Calculated properties

Formula; Space group; Case; Functional; Remark; Result
copper oxide (Cu23O12); P222, No. 16; -; r2SCAN+U+rVV10; -; E_f -0.55 eV atom⁻¹
TiIn3Se3S2; P3, No. 143; -; HSE06; -; "computed lowest direct bandgap 0.51 eV; computed band gap with SOC 0.47 eV"
niobium nickel telluride (NbNiTe2); Pmna, No. 53; -; r2SCAN+rVV10; another defect is cheaper; formation energy E_f of the most favorable swap defect between two different elements 2.17 eV
Os-Ga compound OsGa2; I4/mmm, No. 139; -; r²SCAN; -; K0 205 GPa
calcium hafnate (CaHfO3); Cmcm, No. 63; -; r²SCAN; -; atomic volume 12.4 A^3/atom
IrO3; R-3c; -; HSE06; -; computed Eg 0.00 eV
HgPdF6; R-3; -; r2SCAN+rVV10; -; K0 44 GPa
niobium molybdenum carbide (Nb4MoC5); I4/m, No. 87; -; r²SCAN; -; atomic volume 11.1 A^3/atom
Zr7Hf6AsN12; P-6m2, No. 187; -; GGA-PBEsol; -; E_f -1.85 eV atom⁻¹
Co3SbTe3Se2; P21, No. 4; -; r²SCAN; -; E_f -0.22 eV atom⁻¹
platinum dibismuthide (PtBi2); P31m, No. 157; -; r2SCAN+rVV10; -; E_f -0.22 eV atom⁻¹
SrNiRhGa2; P4/nmm; (001) surface; r²SCAN; -; r2SCAN energy change on adsorption of CH4 without dissociation -0.12 eV